[r²SCAN] rhombohedral HfZrC2 [R-3m, #166]: spin polarization of the current (negative for minority spin) = 0.00 %, minimum plasma frequency over all directions = 3.47 eV, highest Drude plasma frequency along any direction = 3.49 eV, ρλ product = 29.8 10⁻¹⁶ Ω m², product of bulk resistivity and mean free path along the most favourable axis = 29.5 10⁻¹⁶ Ω m², ρ_0λ along the worst transport axis = 29.9 10⁻¹⁶ Ω m²
[r²SCAN] Ti2TaC3 [P-3m1]: formation enthalpy = -0.93 eV/atom
[r²SCAN] monoclinic Tb6IrSe5 [C2/m, #12]: shear modulus = 42 GPa, modulus of elasticity = 104 GPa
[r²SCAN] rhombohedral TiW4 [R-3m, #166]: total magnetic moment per atom = 0.00 μB per atom